Computed values

[r2SCAN+rVV10] one W atom on free-standing monolayer h-BN with a single B vacancy, at 4% biaxial tension (remark: this method missed its lab check): binding energy (at its deepest site, against the free atom, positive if bound) = 10.71 eV, energy relative to the free atom (at the transition state for passing through) = -10.03 eV, energy relative to bulk W (at its deepest site) = -2.35 eV, energy relative to bulk W (at the transition state for passing through) = -1.67 eV, energy relative to an adatom on the pristine sheet (at its deepest site) = -10.29 eV, energy relative to an adatom on the pristine sheet (at the transition state for passing through) = -9.61 eV
[CCSD(T)//ωB97X-D3(BJ)] process GeBrI₃(g) + e⁻ → GeI₃(g) + Br⁺(g) + 2e⁻ (remark: not checked against measurements): thermochemical threshold energy at 0 K = 14.59 eV
[PBEsol + Landauer transport] Mo at the (10-12)[1-210] symmetric tilt grain boundary in hcp Ru, substituting for Ru, 1.46 solute atoms per nm² (remark: the same calculation in r2SCAN missed its lab check on pure metals' clean boundaries; may not be converged): specific resistance added to the clean boundary's = 0.002 fΩ m², specific resistance = 0.546 fΩ m², mean electron reflection probability = 48.6 %, Landauer conductance per area = 0.8908 ×10¹⁵ S/m²
[HSE06 hybrid DFT] free-standing 1T-HfS₂ monolayer with one Hf atom replaced by vanadium (remark: the spin is unsure; such sites, shapes and spins missed their lab check): net spin moment (charge +1) = 2 μB
[HISS] an interstitial O2 molecule in amorphous In-Ga-Zn oxide (In:Ga:Zn = 2:1:3), at a site beside a void where it rests at charge 0 as a triplet O2 molecule, with O bonded to Zn at 2.15 Å, and O bonded to no metal (remark: a learned potential made the glass; not checked against measurements, and a related check on crystals missed; one site in one model): effective correlation energy U = 0.93 eV
[r2SCAN-D4//ωB97X-D3(BJ)] gas-phase dissociative electron attachment e⁻ + Nb(OMe)3 → Nb(OMe)2 + OCH3⁻ (remark: not checked against measurements): thermochemical threshold energy at 0 K = 2.37 eV
[rev-vdW-DF2] clean GaN(101̄0) surface, ordered monolayer of the thiol C18H38S (R-SH → RS* + H*, R = octadecyl, H* on a surface anion), 4.06 × 10¹⁴ molecules/cm², 2 per cell (remark: this kind of calculation missed its lab check; such changes were mostly too negative): change in work function on coating (the step in the vacuum level, with no band bending) = -0.87 eV
[r2SCAN+rVV10] tin-doped ZrO₂ in the polar Pca2_1 phase, Sn on 25% of cation sites, cell relaxed to zero stress, single Zr₂₄Sn₈O₆₄ SQS, all units switched together through Pbcm, oxygen penetrating the cation planes (remark: this method missed its lab check; real films switch at far lower fields): intrinsic coercive field from the path's steepest slope (forward) = 13.3 MV/cm, intrinsic coercive field from the path's steepest slope (backward) = 13.2 MV/cm
[HSE06 on r2SCAN geometries] Ga₂O₃ in the amorphous phase, Ga atom (with a share of the trapped electrons; neighbours O at 1.96, 1.97, 1.98 and 2.17 Å; nearest metal Ga at 2.52 Å; 1.72 Å from the defect) at an O vacancy (charge 0; the missing O was bonded to 3 Ga; nearest metals Ga at 1.3 Å, Ga at 1.7 Å, Ga at 2.4 Å, Ga at 3.3 Å and Ga at 3.7 Å) (remark: such values missed their lab check; a learned potential made the glass): quadrupole coupling C_Q of ⁷¹Ga = -17.0 MHz, field-gradient asymmetry η = 0.33
[transition-state theory on HSE06//r2SCAN+rVV10 with r2SCAN+rVV10's prefactor] isolated Au adatom on Cl-terminated Si(100)-(2×1) (one Cl per dimer atom) (remark: the same calculation in r2SCAN+rVV10 missed its lab check on barriers; it lies within the top layers, so is no ordinary adatom; may depend on the cell and k-mesh): rate per path of hopping in the second easiest direction (25 °C) = 0.00075 s⁻¹, rate per path of hopping in the second easiest direction (100 °C) = 0.67 s⁻¹, rate per path of hopping in the second easiest direction (250 °C) = 1600 s⁻¹, rate per path of hopping in the second easiest direction (400 °C) = 110000 s⁻¹
[ωB97M-V/SMD//B3LYP-D4] process H₂O + SnH₃(GeH₃) → GeH₃(OH) + SnH₄ in the aqueous phase, solutes in molecular (undissociated) form, 1 M in pure water, implicit solvation only (remark: checked against only a few measurements): Gibbs energy of reaction at 25 °C = 16.8 kJ/mol, electronic energy of reaction = 35.1 kJ/mol
[scalar-relativistic MP2] an isolated pair of neutral N and Ar atoms, lowest electronic state found, head-on collision, by centre-of-mass energy (remark: not checked against measurements): distance of closest approach (at 1000 eV) = 0.3289 Å, distance of closest approach (at 3000 eV) = 0.1979 Å